Calculated properties

HSE06 with spin-orbit coupling where it matters, averaged at 300 K, over all directions predicts that AlCdCuS3 (space group Cm, monoclinic) has a ⟨m_h*⟩ (HSE06) of 0.84 m0.
HSE06 with spin-orbit coupling where it matters, averaged at 300 K, over all directions gives BaCaGe (space group Pnma, orthorhombic) a ⟨m_h*⟩ (HSE06) of 1.16 m0.
HSE06 with spin-orbit coupling where it matters, averaged at 300 K, over all directions gives BeTe4Zn3 (space group I-42m, tetragonal) a ⟨m_h*⟩ (HSE06) of 0.46 m0.
HSE06 with spin-orbit coupling where it matters, averaged at 300 K, over all directions predicts that BLiS2 (space group I-42d, tetragonal) has a ⟨m_h*⟩ (HSE06) of 0.53 m0.
HSE06 with spin-orbit coupling where it matters, averaged at 300 K, over all directions gives CdPSbSr2 (space group Cmc21, orthorhombic) (carriers: holes) a ⟨m_h*⟩ (HSE06) of 0.485 m0.
HSE06 with spin-orbit coupling where it matters, averaged at 300 K, over all directions predicts that KS2Sc (space group R-3m, rhombohedral) has a ⟨m_h*⟩ (HSE06) of 0.75 m0.
HSE06 with spin-orbit coupling where it matters, averaged at 300 K, over all directions predicts that defect chalcopyrite Al2Te4Zn has a ⟨m_h*⟩ (HSE06) of 0.66 m0.
HSE06 with spin-orbit coupling where it matters, averaged at 300 K, over all directions predicts that CuHg2InSe4 (space group Cm, monoclinic) has a ⟨m_h*⟩ (HSE06) of 0.52 m0.